Crystal  Space group  System  Theory  Remark  Result
Ba5Ru2O10  P63/mmc  (10-10) surface, ending in half a plane of Ba4O2 over 2 O  DFT-r2SCAN  -  specific surface energy 0.8 J/m²
Ag2In2Se3S  #5  substitutional Sn on the In site (SnIn)  DFT-HSE06  -  (1+/0) defect level above the top of the valence band 1.15 eV; (1+/0) defect level below the bottom of the conduction band 0.01 eV
NdNi2Si2  I4/mmm  (101) surface, ending in Si over Ni  DFT-r2SCAN  -  specific surface energy 1.7 J/m²
K3Dy2YTe6  #12  neutral K vacancy defect (VK), site 4g at 0 0.33 0, K-rich  r²SCAN+rVV10  -  defect formation enthalpy ΔH_f 3.1 eV
alpha-P3N5  #15  (100) face, outermost layer PN2, subsurface PN, PN2 and N, from the bulk band edges  DFT-HSE06  -  electron affinity χ 2.3 eV
Zn2TeSe  #160  H interstitial (H_{i}), in the growth that favours it most  r²SCAN+rVV10 with HSE06 band edges  -  energy of defect formation with the Fermi level at the gap centre 2.20 eV
HfZrO4  #7  substitutional Y on the Hf site adjacent to substitutional Sc on the Hf site (YHf–ScHf), an ordered alloy  DFT-r2SCAN  the host may rearrange around Sc_Hf–Y_Hf(+1)  (1+/0) defect level above the top of the valence band -0.07 eV
aktashite (Cu6Hg3As4S12)  -  As vacancy defect (VAs), site 9b at 0.17 0.12 0.99  r²SCAN with HSE06 band edges  further charges may be stable  unpaired electron count at charge +1 0.00; unpaired electron count at charge -1 0.00; unpaired electron count at charge -2 1
wurtzite AlN  P63mc  Mg on Al's site next to a vacancy of Al  DFT-HSE06  Mg_Al–v_Al can rearrange into a lower defect; v_Al can rearrange into a lower defect  pairing energy (energy released on pairing) for Mg_{Al} (q = -1) + v_{Al} (q = +1) → (Mg_{Al}-v_{Al}) (q = 0) 0.49 eV; pairing energy (energy released on pairing) for Mg_{Al} (q = -1) + v_{Al} (q = 0) → (Mg_{Al}-v_{Al}) (q = -1) -0.01 eV; pairing energy (energy released on pairing) for Mg_{Al} (q = -1) + v_{Al} (q = -1) → (Mg_{Al}-v_{Al}) (q = -2) -0.29 eV; pairing energy (energy released on pairing) for Mg_{Al} (q = -1) + v_{Al} (q = -2) → (Mg_{Al}-v_{Al}) (q = -3) -0.81 eV
BaCuSF  #129  -  DFT-r2SCAN  -  energy above the convex hull 0.0 meV per atom; crystal binding energy relative to isolated atoms 4.72 eV atom⁻¹; density ρ 5.51 g/cm^3
Ag2Ga2Se3S  #5  (110) face, outermost layer S, subsurface Ga and, on the other side, outermost layer Ag, subsurface Se  DFT-r2SCAN  -  γ_avg 0.39 J/m²; mean tensile surface stress averaged over in-plane directions -0.1 N/m
CaZn2In  #51  (100) face, outermost layer a half-occupied layer of Zn, subsurface CaZnIn  DFT-r2SCAN  -  outward relaxation of surface Zn atoms relative to the slab center -0.22 Å